DFT results

HfSnO4 in P21212 was studied in PET-OMat-S (machine-learned potential), where its average volume per atom equals 12.4 Å³/atom.